Simulation summary

According to DFT-HSE06, a W-on-Hf substitution complexed with the O self-interstitial in monoclinic hafnium oxide (charge +1, spin 1/2, about C1 symmetry, nucleus: W with 7 O at 1.87 to 2.29 Å, part of the defect, 3.72 Å from the atom with the most spin) (remark: transition-metal guests' couplings missed their lab check; this charge is never the stable one; the PAW potential made test molecules' isotropic parts too large; the isotropic part lacks core polarization; in a test radical the isotropic part was over 25% off the all-electron value) has a principal ¹⁸³W hyperfine coupling constant (smallest in magnitude) of -0.57 MHz, a ¹⁸³W A-tensor principal component with the second-largest absolute value of -0.70 MHz and a tungsten-183 hyperfine interaction tensor eigenvalue of greatest magnitude of -0.96 MHz. At the DFT-HSE06 level, a La-on-Zr substitution complexed with a W-on-Hf substitution in HZO (HfZrO4) in #7 (polar orthorhombic phase, Hf and Zr in alternate (001) planes, charge 0, spin 1/2, about C1 symmetry, nucleus: W with 7 O at 1.85 to 2.28 Å, part of the defect and with the most spin) (remark: transition-metal guests' couplings missed their lab check; much of the isotropic part may be the PAW potential's error; the PAW potential made test molecules' isotropic parts too large; the orbital term is left out, and may be large; the isotropic part lacks core polarization; in a test radical the isotropic part was over 25% off the all-electron value) shows a principal ¹⁸³W hyperfine coupling constant (smallest in magnitude) of -141 MHz, a ¹⁸³W A-tensor principal component with the second-largest absolute value of -147 MHz and a tungsten-183 hyperfine interaction tensor eigenvalue of greatest magnitude of -250 MHz.